Relaxed structures from a DFT study of a neutral Pb atom on Ge's site in clean Ge(001)-2×1, strained by −3.0% in its plane

They can include metastable forms and reference structures, such as a clean host or a free molecule. Learned potentials proposed many of the starting structures, and made any amorphous part.

A slab (Ge111H16Pb), relaxed in r2SCAN+rVV10 with the first 32 atoms held:
128
Lattice="10.975 0 0 0 10.975 0 0 0 32.5" pbc="T T F"
H 3.304 0.56 6
H 8.791 0.56 6
H 4.928 2.184 6
H 10.415 2.184 6
H 0.56 3.304 6
H 6.047 3.304 6
H 2.184 4.928 6
H 7.671 4.928 6
H 3.304 6.047 6
H 8.791 6.047 6
H 4.928 7.671 6
H 10.415 7.671 6
H 0.56 8.791 6
H 6.047 8.791 6
H 2.184 10.415 6
H 7.671 10.415 6
Ge 4.116 1.372 7.026
Ge 9.603 1.372 7.026
Ge 1.372 4.116 7.026
Ge 6.859 4.116 7.026
Ge 4.116 6.859 7.026
Ge 9.603 6.859 7.026
Ge 1.372 9.603 7.026
Ge 6.859 9.603 7.026
Ge 0 0 8.47
Ge 5.487 0 8.47
Ge 2.744 2.744 8.47
Ge 8.231 2.744 8.47
Ge 0 5.487 8.47
Ge 5.487 5.487 8.47
Ge 2.744 8.231 8.47
Ge 8.231 8.231 8.47
Ge 1.372 1.372 9.904
Ge 6.859 1.371 9.91
Ge 4.116 4.116 9.91
Ge 9.603 4.116 9.904
Ge 1.372 6.859 9.91
Ge 6.859 6.859 9.905
Ge 4.116 9.603 9.904
Ge 9.603 9.603 9.91
Ge 2.744 0 11.343
Ge 0 2.744 11.343
Ge 8.231 5.488 11.343
Ge 5.488 8.232 11.343
Ge 8.231 0 11.354
Ge 5.488 2.743 11.354
Ge 2.743 5.488 11.354
Ge 0 8.231 11.354
Ge 4.111 1.367 12.791
Ge 9.607 1.377 12.79
Ge 1.368 4.111 12.792
Ge 6.865 4.118 12.791
Ge 4.119 6.865 12.79
Ge 9.598 6.856 12.792
Ge 1.377 9.607 12.79
Ge 6.856 9.599 12.792
Ge 0.004 0.005 14.231
Ge 2.733 2.733 14.235
Ge 8.242 2.753 14.236
Ge 5.491 5.492 14.229
Ge 10.97 5.483 14.234
Ge 2.753 8.242 14.236
Ge 8.223 8.223 14.237
Ge 5.482 10.97 14.234
Ge 1.367 1.365 15.697
Ge 6.862 1.374 15.658
Ge 4.113 4.114 15.655
Ge 9.608 4.118 15.7
Ge 1.372 6.863 15.658
Ge 6.855 6.853 15.693
Ge 4.12 9.607 15.7
Ge 9.603 9.604 15.659
Ge 8.23 0 17.096
Ge 5.488 2.747 17.09
Ge 2.743 5.487 17.089
Ge 8.228 5.487 17.147
Ge 0.001 8.234 17.096
Ge 5.488 8.226 17.147
Ge 2.742 0 17.151
Ge 0.001 2.74 17.151
Ge 4.134 1.399 18.562
Ge 9.577 1.357 18.569
Ge 1.399 4.131 18.564
Ge 6.841 4.094 18.567
Ge 4.094 6.837 18.563
Ge 9.615 6.885 18.562
Ge 1.36 9.577 18.573
Ge 6.884 9.611 18.564
Ge 5.508 0.018 19.99
Ge 8.186 2.708 20.024
Ge 2.8 2.796 20.021
Ge 0.018 5.509 19.989
Ge 5.465 5.467 20.007
Ge 2.712 8.181 20.024
Ge 8.271 8.268 20.027
Ge 10.95 10.952 20.001
Ge 1.378 1.389 21.35
Ge 9.589 4.13 21.368
Ge 6.855 6.868 21.382
Ge 4.118 9.599 21.37
Ge 6.835 1.347 21.529
Ge 1.354 6.828 21.53
Ge 9.622 9.615 21.543
Ge 4.145 4.139 21.561
Ge 10.97 2.751 22.774
Ge 8.204 5.478 22.818
Ge 5.476 8.228 22.824
Ge 2.726 10.972 22.775
Ge 5.485 2.716 23.025
Ge 2.728 5.481 23.026
Ge 10.974 8.21 23.005
Ge 8.22 10.968 23.005
Ge 3.971 1.381 24.388
Ge 9.582 1.484 24.367
Ge 1.42 3.952 24.401
Ge 7.071 3.957 24.386
Ge 9.473 6.9 24.415
Ge 3.989 7.055 24.384
Ge 1.498 9.55 24.381
Ge 6.937 9.458 24.431
Ge 0.705 0.68 25.189
Ge 10.278 4.762 25.22
Ge 4.793 10.248 25.224
Pb 6.227 6.199 25.562
Ge 2.376 2.344 26.06
Ge 8.651 3.038 26.059
Ge 3.064 8.626 26.063
Ge 8.159 8.124 26.159

A slab (Ge111H16Pb), relaxed in r2SCAN+rVV10 with the first 32 atoms held:
128
Lattice="10.975 0 0 0 10.975 0 0 0 32.5" pbc="T T F"
H 3.304 0.56 6
H 8.791 0.56 6
H 4.928 2.184 6
H 10.415 2.184 6
H 0.56 3.304 6
H 6.047 3.304 6
H 2.184 4.928 6
H 7.671 4.928 6
H 3.304 6.047 6
H 8.791 6.047 6
H 4.928 7.671 6
H 10.415 7.671 6
H 0.56 8.791 6
H 6.047 8.791 6
H 2.184 10.415 6
H 7.671 10.415 6
Ge 4.116 1.372 7.026
Ge 9.603 1.372 7.026
Ge 1.372 4.116 7.026
Ge 6.859 4.116 7.026
Ge 4.116 6.859 7.026
Ge 9.603 6.859 7.026
Ge 1.372 9.603 7.026
Ge 6.859 9.603 7.026
Ge 0 0 8.47
Ge 5.487 0 8.47
Ge 2.744 2.744 8.47
Ge 8.231 2.744 8.47
Ge 0 5.487 8.47
Ge 5.487 5.487 8.47
Ge 2.744 8.231 8.47
Ge 8.231 8.231 8.47
Ge 1.371 1.372 9.904
Ge 6.86 1.372 9.909
Ge 4.116 4.115 9.91
Ge 9.603 4.116 9.905
Ge 1.372 6.859 9.909
Ge 6.859 6.86 9.904
Ge 4.116 9.603 9.905
Ge 9.603 9.603 9.91
Ge 2.744 0.002 11.343
Ge 10.974 2.743 11.344
Ge 8.231 5.49 11.344
Ge 5.487 8.23 11.344
Ge 8.231 0 11.354
Ge 5.488 2.743 11.353
Ge 2.743 5.487 11.354
Ge 0.001 8.231 11.353
Ge 4.112 1.368 12.792
Ge 9.607 1.375 12.793
Ge 1.367 4.111 12.791
Ge 6.863 4.12 12.789
Ge 4.12 6.861 12.792
Ge 9.6 6.856 12.792
Ge 1.377 9.608 12.79
Ge 6.855 9.598 12.791
Ge 0.012 0.009 14.236
Ge 2.74 2.741 14.235
Ge 8.234 2.749 14.233
Ge 5.496 5.493 14.236
Ge 10.965 5.476 14.235
Ge 2.748 8.236 14.232
Ge 8.229 8.23 14.235
Ge 5.477 10.963 14.235
Ge 1.381 1.372 15.697
Ge 6.852 1.373 15.656
Ge 4.114 4.119 15.665
Ge 9.602 4.108 15.698
Ge 1.367 6.859 15.656
Ge 6.868 6.858 15.692
Ge 4.115 9.594 15.698
Ge 9.606 9.611 15.663
Ge 8.231 0.016 17.094
Ge 0.006 2.741 17.149
Ge 5.478 2.737 17.1
Ge 2.74 5.498 17.098
Ge 8.231 5.483 17.148
Ge 5.494 8.223 17.145
Ge 10.971 8.229 17.096
Ge 2.748 10.97 17.151
Ge 4.138 1.376 18.581
Ge 9.591 1.357 18.574
Ge 1.391 4.138 18.565
Ge 6.837 4.092 18.562
Ge 4.108 6.835 18.57
Ge 9.626 6.868 18.567
Ge 1.356 9.577 18.564
Ge 6.885 9.623 18.551
Ge 5.546 0.023 20.022
Ge 8.217 2.742 20.013
Ge 2.759 2.764 20.008
Ge 5.441 5.426 20.022
Ge 0.042 5.525 20.024
Ge 2.74 8.217 20.009
Ge 8.249 8.252 19.995
Ge 10.928 10.917 20.013
Ge 1.321 1.386 21.357
Ge 9.573 4.176 21.399
Ge 6.821 6.877 21.351
Ge 4.118 9.629 21.393
Ge 6.901 1.374 21.527
Ge 1.411 6.865 21.526
Ge 9.593 9.563 21.538
Ge 4.104 4.075 21.555
Ge 2.724 0.052 22.789
Ge 10.918 2.751 22.805
Ge 8.188 5.571 22.827
Ge 5.465 8.216 22.825
Ge 5.52 2.714 23.008
Ge 2.748 5.474 23.015
Ge 0.033 8.218 22.999
Ge 8.251 10.96 23.011
Ge 4.226 1.197 24.412
Ge 9.8 1.219 24.437
Ge 1.262 4.102 24.377
Ge 6.902 4.177 24.37
Ge 4.271 6.737 24.432
Ge 9.728 6.711 24.416
Ge 6.771 9.594 24.378
Ge 1.377 9.717 24.369
Ge 2.107 2.001 25.208
Ge 9.014 3.356 25.162
Ge 3.483 8.879 25.162
Ge 7.691 7.581 25.318
Ge 10.643 5.051 26.048
Ge 5.156 10.531 26.043
Ge 0.454 0.305 26.077
Pb 5.889 5.72 26.456

A slab (Ge111H16Pb), relaxed in r2SCAN+rVV10 with the first 32 atoms held:
128
Lattice="10.975 0 0 0 10.975 0 0 0 32.5" pbc="T T F"
H 3.304 0.56 6
H 8.791 0.56 6
H 4.928 2.184 6
H 10.415 2.184 6
H 0.56 3.304 6
H 6.047 3.304 6
H 2.184 4.928 6
H 7.671 4.928 6
H 3.304 6.047 6
H 8.791 6.047 6
H 4.928 7.671 6
H 10.415 7.671 6
H 0.56 8.791 6
H 6.047 8.791 6
H 2.184 10.415 6
H 7.671 10.415 6
Ge 4.116 1.372 7.026
Ge 9.603 1.372 7.026
Ge 1.372 4.116 7.026
Ge 6.859 4.116 7.026
Ge 4.116 6.859 7.026
Ge 9.603 6.859 7.026
Ge 1.372 9.603 7.026
Ge 6.859 9.603 7.026
Ge 0 0 8.47
Ge 5.487 0 8.47
Ge 2.744 2.744 8.47
Ge 8.231 2.744 8.47
Ge 0 5.487 8.47
Ge 5.487 5.487 8.47
Ge 2.744 8.231 8.47
Ge 8.231 8.231 8.47
Ge 1.373 1.371 9.904
Ge 6.859 1.373 9.909
Ge 4.114 4.116 9.909
Ge 9.604 4.115 9.905
Ge 1.371 6.861 9.91
Ge 6.861 6.857 9.905
Ge 4.116 9.602 9.904
Ge 9.602 9.604 9.909
Ge 0.003 2.745 11.343
Ge 8.231 5.484 11.347
Ge 5.49 8.232 11.343
Ge 2.742 10.971 11.344
Ge 8.231 0.002 11.353
Ge 5.485 2.744 11.353
Ge 2.744 5.489 11.353
Ge 10.973 8.232 11.354
Ge 4.11 1.366 12.789
Ge 9.609 1.379 12.788
Ge 1.369 4.113 12.792
Ge 6.86 4.116 12.794
Ge 4.121 6.866 12.789
Ge 9.598 6.855 12.791
Ge 1.373 9.606 12.795
Ge 6.857 9.6 12.792
Ge 0.007 0.014 14.236
Ge 2.742 2.739 14.233
Ge 8.234 2.741 14.236
Ge 5.497 5.501 14.235
Ge 10.965 5.479 14.235
Ge 2.747 8.232 14.235
Ge 8.229 8.229 14.235
Ge 5.476 10.965 14.234
Ge 1.369 1.385 15.696
Ge 6.865 1.352 15.663
Ge 4.127 4.112 15.656
Ge 9.588 4.12 15.692
Ge 1.377 6.847 15.662
Ge 6.859 6.871 15.698
Ge 4.105 9.604 15.695
Ge 9.612 9.604 15.661
Ge 2.74 0.011 17.145
Ge 5.514 2.75 17.089
Ge 10.957 2.75 17.144
Ge 2.744 5.464 17.099
Ge 0.017 8.235 17.094
Ge 5.476 8.235 17.15
Ge 8.224 10.945 17.112
Ge 8.232 5.503 17.152
Ge 4.146 1.405 18.542
Ge 9.568 1.355 18.558
Ge 1.361 4.14 18.573
Ge 6.847 4.114 18.574
Ge 4.093 6.829 18.558
Ge 9.627 6.899 18.564
Ge 1.354 9.597 18.571
Ge 6.866 9.596 18.598
Ge 5.526 0.068 20.009
Ge 2.753 2.751 19.982
Ge 8.239 2.754 20.016
Ge 5.443 5.454 20.026
Ge 0.043 5.57 20.03
Ge 2.736 8.21 19.999
Ge 8.237 8.204 20.05
Ge 10.903 10.932 20.008
Ge 1.404 1.297 21.342
Ge 9.682 4.116 21.396
Ge 6.924 6.716 21.448
Ge 4.191 9.562 21.351
Ge 6.873 1.428 21.523
Ge 4.04 4.133 21.509
Ge 9.544 9.61 21.544
Ge 1.378 6.931 21.561
Ge 0.132 2.734 22.789
Ge 5.612 8.228 22.794
Ge 2.713 10.825 22.777
Ge 5.362 2.705 22.942
Ge 8.223 0.075 23.014
Ge 8.245 5.293 22.959
Ge 2.75 5.55 23.026
Ge 10.911 8.26 23.032
Ge 3.993 1.235 24.293
Ge 9.691 1.512 24.324
Ge 4.179 7.037 24.346
Ge 1.21 4.31 24.443
Ge 9.538 6.776 24.39
Ge 6.675 9.809 24.423
Ge 1.12 9.835 24.461
Pb 6.336 4.227 24.944
Ge 1.939 2.149 25.181
Ge 8.876 3.603 25.242
Ge 3.295 9.122 25.171
Ge 7.464 7.699 25.253
Ge 0.224 0.541 26.075
Ge 10.576 5.255 26.092
Ge 5.012 10.743 26.053
Ge 5.587 6.441 26.358

A slab (Ge111H16Pb), relaxed in r2SCAN+rVV10 with the first 32 atoms held:
128
Lattice="10.975 0 0 0 10.975 0 0 0 32.5" pbc="T T F"
H 3.304 0.56 6
H 8.791 0.56 6
H 4.928 2.184 6
H 10.415 2.184 6
H 0.56 3.304 6
H 6.047 3.304 6
H 2.184 4.928 6
H 7.671 4.928 6
H 3.304 6.047 6
H 8.791 6.047 6
H 4.928 7.671 6
H 10.415 7.671 6
H 0.56 8.791 6
H 6.047 8.791 6
H 2.184 10.415 6
H 7.671 10.415 6
Ge 4.116 1.372 7.026
Ge 9.603 1.372 7.026
Ge 1.372 4.116 7.026
Ge 6.859 4.116 7.026
Ge 4.116 6.859 7.026
Ge 9.603 6.859 7.026
Ge 1.372 9.603 7.026
Ge 6.859 9.603 7.026
Ge 0 0 8.47
Ge 5.487 0 8.47
Ge 2.744 2.744 8.47
Ge 8.231 2.744 8.47
Ge 0 5.487 8.47
Ge 5.487 5.487 8.47
Ge 2.744 8.231 8.47
Ge 8.231 8.231 8.47
Ge 1.371 1.373 9.904
Ge 6.86 1.371 9.909
Ge 4.117 4.115 9.909
Ge 9.601 4.117 9.905
Ge 1.373 6.858 9.91
Ge 6.859 6.86 9.905
Ge 4.114 9.604 9.904
Ge 9.604 9.603 9.91
Ge 0.001 2.747 11.343
Ge 8.227 5.487 11.346
Ge 5.489 8.235 11.343
Ge 2.74 10.973 11.344
Ge 8.233 0 11.353
Ge 5.487 2.741 11.353
Ge 2.746 5.487 11.353
Ge 0.001 8.23 11.354
Ge 4.109 1.366 12.788
Ge 9.609 1.378 12.789
Ge 1.369 4.113 12.792
Ge 6.86 4.116 12.794
Ge 4.122 6.865 12.788
Ge 9.599 6.854 12.791
Ge 1.375 9.604 12.794
Ge 6.857 9.601 12.792
Ge 0.001 0.004 14.235
Ge 2.734 2.732 14.234
Ge 8.245 2.753 14.235
Ge 5.485 5.491 14.236
Ge 10.973 5.485 14.236
Ge 2.757 8.239 14.236
Ge 8.223 8.221 14.235
Ge 5.482 10.974 14.233
Ge 1.373 1.362 15.695
Ge 6.856 1.383 15.656
Ge 4.096 4.121 15.662
Ge 9.614 4.116 15.698
Ge 6.864 6.845 15.693
Ge 1.372 6.868 15.662
Ge 4.129 9.6 15.696
Ge 9.591 9.608 15.662
Ge 0.003 2.732 17.149
Ge 5.494 2.771 17.089
Ge 2.714 5.479 17.112
Ge 0.004 8.249 17.094
Ge 5.494 8.214 17.144
Ge 2.754 10.971 17.145
Ge 8.207 10.974 17.098
Ge 8.247 5.489 17.152
Ge 4.148 1.403 18.542
Ge 9.573 1.348 18.557
Ge 1.364 4.122 18.597
Ge 6.857 4.103 18.575
Ge 4.099 6.824 18.557
Ge 9.641 6.885 18.564
Ge 1.366 9.586 18.572
Ge 6.883 9.593 18.574
Ge 5.494 0.011 19.981
Ge 8.198 2.699 20.025
Ge 2.81 2.783 20.009
Ge 5.497 5.496 20.017
Ge 10.947 5.495 20.05
Ge 2.7 8.159 20.008
Ge 8.312 8.276 20.031
Ge 10.953 10.968 19.999
Ge 4.042 9.636 21.341
Ge 1.33 1.448 21.352
Ge 9.459 4.18 21.446
Ge 6.859 6.938 21.398
Ge 6.876 1.297 21.509
Ge 4.171 4.129 21.523
Ge 1.379 6.801 21.544
Ge 9.674 9.609 21.561
Ge 10.972 2.871 22.796
Ge 5.478 8.366 22.789
Ge 2.593 10.943 22.775
Ge 5.448 2.618 22.942
Ge 8.293 0.007 23.026
Ge 2.819 5.48 23.014
Ge 8.035 5.498 22.959
Ge 0.029 8.167 23.032
Ge 3.979 1.246 24.291
Ge 9.779 1.438 24.347
Ge 4.255 6.95 24.323
Ge 1.582 3.931 24.426
Ge 9.52 6.791 24.389
Ge 7.056 9.441 24.445
Ge 1.603 9.352 24.46
Pb 6.968 3.592 24.947
Ge 0.89 0.554 25.169
Ge 6.345 6.134 25.245
Ge 4.893 10.166 25.179
Ge 10.445 4.718 25.252
Ge 2.515 2.265 26.053
Ge 8.001 7.83 26.093
Ge 3.282 8.454 26.077
Ge 9.185 2.845 26.361

A slab (Ge111H16Pb), relaxed in r2SCAN+rVV10 with the first 32 atoms held:
128
Lattice="10.975 0 0 0 10.975 0 0 0 32.5" pbc="T T F"
H 3.304 0.56 6
H 8.791 0.56 6
H 4.928 2.184 6
H 10.415 2.184 6
H 0.56 3.304 6
H 6.047 3.304 6
H 2.184 4.928 6
H 7.671 4.928 6
H 3.304 6.047 6
H 8.791 6.047 6
H 4.928 7.671 6
H 10.415 7.671 6
H 0.56 8.791 6
H 6.047 8.791 6
H 2.184 10.415 6
H 7.671 10.415 6
Ge 4.116 1.372 7.026
Ge 9.603 1.372 7.026
Ge 1.372 4.116 7.026
Ge 6.859 4.116 7.026
Ge 4.116 6.859 7.026
Ge 9.603 6.859 7.026
Ge 1.372 9.603 7.026
Ge 6.859 9.603 7.026
Ge 0 0 8.47
Ge 5.487 0 8.47
Ge 2.744 2.744 8.47
Ge 8.231 2.744 8.47
Ge 0 5.487 8.47
Ge 5.487 5.487 8.47
Ge 2.744 8.231 8.47
Ge 8.231 8.231 8.47
Ge 1.372 1.371 9.904
Ge 6.86 1.372 9.91
Ge 4.116 4.116 9.91
Ge 9.601 4.117 9.905
Ge 1.372 6.859 9.91
Ge 6.86 6.858 9.905
Ge 4.115 9.604 9.904
Ge 9.604 9.603 9.91
Ge 0.002 2.746 11.341
Ge 8.228 5.485 11.349
Ge 5.489 8.234 11.341
Ge 2.74 10.973 11.344
Ge 8.233 0.001 11.353
Ge 5.487 2.743 11.353
Ge 2.745 5.489 11.354
Ge 0 8.23 11.355
Ge 4.109 1.368 12.787
Ge 9.611 1.378 12.788
Ge 1.368 4.113 12.79
Ge 6.859 4.116 12.798
Ge 4.123 6.868 12.789
Ge 9.598 6.855 12.793
Ge 1.375 9.605 12.796
Ge 6.857 9.6 12.79
Ge 0.004 0.008 14.235
Ge 2.736 2.736 14.232
Ge 8.244 2.747 14.237
Ge 5.488 5.497 14.237
Ge 10.97 5.481 14.234
Ge 2.754 8.237 14.239
Ge 8.223 8.225 14.235
Ge 5.479 10.971 14.228
Ge 1.372 1.371 15.696
Ge 6.86 1.366 15.655
Ge 4.099 4.124 15.659
Ge 9.606 4.119 15.698
Ge 1.374 6.857 15.662
Ge 6.863 6.856 15.698
Ge 4.122 9.606 15.696
Ge 9.599 9.606 15.661
Ge 2.751 0.004 17.145
Ge -0.001 2.741 17.148
Ge 5.505 2.771 17.071
Ge 2.719 5.476 17.117
Ge 0.008 8.239 17.091
Ge 5.485 8.223 17.147
Ge 8.212 10.958 17.103
Ge 8.247 5.499 17.155
Ge 4.154 1.42 18.526
Ge 9.571 1.349 18.552
Ge 1.355 4.131 18.603
Ge 6.85 4.112 18.564
Ge 4.092 6.833 18.563
Ge 9.645 6.888 18.578
Ge 1.365 9.58 18.565
Ge 6.885 9.581 18.589
Ge 5.508 0.039 19.964
Ge 8.211 2.727 20.005
Ge 2.8 2.777 19.994
Ge 5.479 5.485 20.013
Ge 2.7 8.172 20.014
Ge 10.933 10.939 19.982
Ge 10.967 5.521 20.072
Ge 8.287 8.232 20.059
Ge 1.353 1.387 21.313
Ge 4.097 9.627 21.317
Ge 6.881 6.83 21.448
Ge 6.873 1.359 21.492
Ge 9.513 4.146 21.457
Ge 4.121 4.156 21.517
Ge 1.383 6.842 21.588
Ge 9.642 9.603 21.561
Ge 0.117 2.863 22.743
Ge 2.633 10.907 22.734
Ge 5.53 8.353 22.756
Ge 5.437 2.678 22.918
Ge 8.266 0.045 22.992
Ge 8.136 5.437 23.04
Ge 2.813 5.506 23.063
Ge 10.94 8.178 23.069
Ge 3.931 1.318 24.256
Ge 9.811 1.431 24.295
Ge 4.224 7.055 24.333
Ge 1.411 4.07 24.438
Ge 1.554 9.442 24.436
Ge 7.004 9.511 24.425
Ge 9.548 6.761 24.534
Ge 0.922 0.675 25.219
Pb 6.603 3.731 25.176
Ge 4.831 10.251 25.19
Ge 6.342 6.378 25.32
Ge 9.278 3.542 25.367
Ge 2.515 2.433 26.002
Ge 10.883 5.255 26.054
Ge 8.04 7.995 26.122
Ge 3.213 8.544 26.081

A slab (Ge111H16Pb), relaxed in r2SCAN+rVV10 with the first 32 atoms held:
128
Lattice="10.975 0 0 0 10.975 0 0 0 32.5" pbc="T T F"
H 3.304 0.56 6
H 8.791 0.56 6
H 4.928 2.184 6
H 10.415 2.184 6
H 0.56 3.304 6
H 6.047 3.304 6
H 2.184 4.928 6
H 7.671 4.928 6
H 3.304 6.047 6
H 8.791 6.047 6
H 4.928 7.671 6
H 10.415 7.671 6
H 0.56 8.791 6
H 6.047 8.791 6
H 2.184 10.415 6
H 7.671 10.415 6
Ge 4.116 1.372 7.026
Ge 9.603 1.372 7.026
Ge 1.372 4.116 7.026
Ge 6.859 4.116 7.026
Ge 4.116 6.859 7.026
Ge 9.603 6.859 7.026
Ge 1.372 9.603 7.026
Ge 6.859 9.603 7.026
Ge 0 0 8.47
Ge 5.487 0 8.47
Ge 2.744 2.744 8.47
Ge 8.231 2.744 8.47
Ge 0 5.487 8.47
Ge 5.487 5.487 8.47
Ge 2.744 8.231 8.47
Ge 8.231 8.231 8.47
Ge 1.373 1.371 9.905
Ge 6.86 1.371 9.908
Ge 4.115 4.117 9.908
Ge 9.602 4.116 9.905
Ge 1.372 6.859 9.909
Ge 6.86 6.858 9.905
Ge 4.115 9.604 9.905
Ge 9.603 9.603 9.909
Ge 2.744 0 11.348
Ge 0 2.744 11.342
Ge 5.488 2.744 11.349
Ge 8.231 5.487 11.347
Ge 5.488 8.232 11.342
Ge 8.232 0 11.353
Ge 2.744 5.488 11.353
Ge 0 8.231 11.353
Ge 4.113 1.373 12.791
Ge 9.609 1.375 12.79
Ge 1.367 4.112 12.79
Ge 6.862 4.114 12.791
Ge 4.121 6.864 12.789
Ge 9.599 6.858 12.793
Ge 1.376 9.604 12.794
Ge 6.855 9.599 12.79
Ge 0.003 0.003 14.234
Ge 5.485 0 14.231
Ge 2.735 2.739 14.235
Ge 8.241 2.748 14.235
Ge 5.49 5.488 14.231
Ge 10.972 5.485 14.234
Ge 2.755 8.236 14.238
Ge 8.221 8.226 14.238
Ge 1.373 1.366 15.692
Ge 6.868 1.366 15.663
Ge 4.105 4.123 15.664
Ge 9.604 4.12 15.692
Ge 6.857 6.848 15.69
Ge 1.377 6.858 15.664
Ge 4.12 9.612 15.691
Ge 9.597 9.606 15.665
Ge 0.001 2.743 17.135
Ge 5.488 2.745 17.081
Ge 2.738 5.49 17.119
Ge 8.235 5.489 17.149
Ge 0.001 8.233 17.093
Ge 5.489 8.23 17.131
Ge 2.742 10.972 17.149
Ge 8.233 10.973 17.119
Ge 4.14 1.394 18.551
Ge 9.601 1.362 18.573
Ge 1.374 4.122 18.575
Ge 6.839 4.092 18.553
Ge 4.092 6.873 18.569
Ge 9.629 6.882 18.568
Ge 1.349 9.58 18.57
Ge 6.884 9.587 18.571
Ge 8.199 2.718 20.008
Ge 2.78 2.767 20.006
Ge 0.008 5.507 20.024
Ge 5.481 5.491 19.978
Ge 2.685 8.202 20.044
Ge 8.294 8.259 20.043
Ge 5.495 10.971 19.978
Ge 10.966 10.955 20.024
Ge 1.4 1.369 21.399
Ge 9.565 4.128 21.402
Ge 6.882 6.847 21.39
Ge 4.085 9.625 21.392
Ge 6.903 1.278 21.461
Ge 4.076 4.206 21.461
Ge 1.34 6.84 21.567
Ge 9.638 9.618 21.569
Ge 10.972 2.751 22.773
Ge 5.485 8.237 22.753
Ge 8.227 5.501 22.896
Ge 2.729 10.966 22.894
Ge 2.742 5.484 23.021
Ge 8.236 10.973 23.022
Ge 0.002 8.228 23.053
Pb 5.489 2.741 23.161
Ge 9.619 1.487 24.371
Ge 1.373 3.99 24.379
Ge 4.179 6.933 24.354
Ge 6.812 9.518 24.364
Ge 9.432 6.997 24.46
Ge 1.551 9.448 24.465
Ge 3.804 1.378 24.675
Ge 7.181 4.087 24.683
Ge 0.7 0.596 25.259
Ge 10.291 4.877 25.259
Ge 6.301 6.226 25.308
Ge 4.689 10.218 25.312
Ge 7.842 8.026 26.093
Ge 3.148 8.418 26.091
Ge 2.149 2.405 26.2
Ge 8.845 3.066 26.199

A slab (Ge111H16Pb), relaxed in r2SCAN+rVV10 with the first 32 atoms held:
128
Lattice="10.975 0 0 0 10.975 0 0 0 32.5" pbc="T T F"
H 3.304 0.56 6
H 8.791 0.56 6
H 4.928 2.184 6
H 10.415 2.184 6
H 0.56 3.304 6
H 6.047 3.304 6
H 2.184 4.928 6
H 7.671 4.928 6
H 3.304 6.047 6
H 8.791 6.047 6
H 4.928 7.671 6
H 10.415 7.671 6
H 0.56 8.791 6
H 6.047 8.791 6
H 2.184 10.415 6
H 7.671 10.415 6
Ge 4.116 1.372 7.026
Ge 9.603 1.372 7.026
Ge 1.372 4.116 7.026
Ge 6.859 4.116 7.026
Ge 4.116 6.859 7.026
Ge 9.603 6.859 7.026
Ge 1.372 9.603 7.026
Ge 6.859 9.603 7.026
Ge 0 0 8.47
Ge 5.487 0 8.47
Ge 2.744 2.744 8.47
Ge 8.231 2.744 8.47
Ge 0 5.487 8.47
Ge 5.487 5.487 8.47
Ge 2.744 8.231 8.47
Ge 8.231 8.231 8.47
Ge 1.373 1.371 9.905
Ge 6.861 1.371 9.908
Ge 4.115 4.116 9.908
Ge 9.602 4.116 9.905
Ge 1.372 6.859 9.909
Ge 6.86 6.859 9.905
Ge 4.115 9.604 9.905
Ge 9.603 9.603 9.909
Ge 2.744 0.001 11.347
Ge -0.001 2.744 11.342
Ge 5.488 2.744 11.349
Ge 8.231 5.488 11.347
Ge 5.487 8.231 11.342
Ge 8.232 0 11.353
Ge 2.744 5.487 11.353
Ge 0 8.231 11.353
Ge 4.118 1.37 12.791
Ge 9.607 1.376 12.79
Ge 1.368 4.11 12.789
Ge 6.858 4.118 12.79
Ge 4.119 6.864 12.791
Ge 9.603 6.855 12.794
Ge 1.373 9.607 12.793
Ge 6.856 9.597 12.79
Ge 0.006 0.011 14.238
Ge 2.744 2.742 14.231
Ge 8.232 2.747 14.231
Ge 5.493 5.496 14.235
Ge 10.97 5.476 14.237
Ge 2.746 8.235 14.234
Ge 8.229 8.228 14.234
Ge 5.483 10.965 14.235
Ge 1.384 1.374 15.69
Ge 6.865 1.363 15.663
Ge 4.108 4.126 15.664
Ge 9.594 4.111 15.691
Ge 1.373 6.855 15.664
Ge 6.866 6.858 15.692
Ge 4.112 9.602 15.692
Ge 9.6 9.61 15.665
Ge 8.234 0 17.118
Ge 0.002 2.742 17.131
Ge 5.485 2.743 17.081
Ge 2.741 5.494 17.119
Ge 8.235 5.489 17.149
Ge 5.49 8.23 17.135
Ge 10.972 8.231 17.093
Ge 2.742 10.97 17.149
Ge 9.62 1.348 18.571
Ge 4.139 1.391 18.554
Ge 1.36 4.14 18.568
Ge 6.837 4.091 18.55
Ge 4.11 6.857 18.575
Ge 9.626 6.881 18.571
Ge 1.35 9.576 18.567
Ge 6.87 9.605 18.572
Ge 5.515 0.031 20.008
Ge 8.236 2.737 19.978
Ge 2.74 2.751 19.978
Ge 5.465 5.45 20.005
Ge 0.031 5.545 20.044
Ge 2.725 8.224 20.024
Ge 8.251 8.242 20.024
Ge 10.947 10.911 20.042
Ge 1.38 1.353 21.389
Ge 9.579 4.15 21.393
Ge 6.858 6.835 21.398
Ge 4.1 9.645 21.403
Ge 6.955 1.327 21.461
Ge 4.027 4.154 21.461
Ge 1.393 6.89 21.566
Ge 9.59 9.567 21.569
Ge 10.965 2.749 22.754
Ge 5.476 8.236 22.773
Ge 2.728 0.01 22.896
Ge 8.238 5.51 22.893
Ge 2.749 5.488 23.021
Ge 8.236 10.97 23.023
Ge 0.006 8.227 23.052
Pb 5.493 2.741 23.161
Ge 9.692 1.414 24.368
Ge 1.304 4.047 24.353
Ge 4.245 6.852 24.382
Ge 6.748 9.581 24.368
Ge 9.765 6.677 24.466
Ge 1.24 9.771 24.458
Ge 4.152 1.046 24.684
Ge 6.861 4.425 24.673
Ge 2.012 1.924 25.306
Ge 8.996 3.539 25.312
Ge 7.641 7.527 25.259
Ge 3.358 8.91 25.259
Ge 0.212 0.384 26.094
Ge 10.796 5.081 26.091
Ge 5.833 6.077 26.201
Ge 5.17 10.355 26.198
